DFT results

HSE06 on r2SCAN geometries run on gallium nitride (GaN) (space group P63mc), recoiling N atom, wurtzite, PKA bonded to 4 Ga, 192-atom supercell at 0 K, recoil direction [0.19 0.81 -1 0.17], 14° from the direction to a bonded neighbor, impact parameter 0.5 Å with the Ga atom 1.9 Å ahead, single trajectory at a PKA energy of 20.6 eV (remark: not checked against measurements) finished: stored energy of the relaxed damage = 6.43 eV